Calculated properties

DFT (r2SCAN) predicts that the $\mathrm{Na_{Hg}}$ defect in β-HgS (1 in 16) has a unit cell dimension a of 5.938 Å, a doped-site bond distance d$_{avg}$, averaged over the 4 nearest neighbours of 2.658 Å and a volume change per atom of -0.016 %.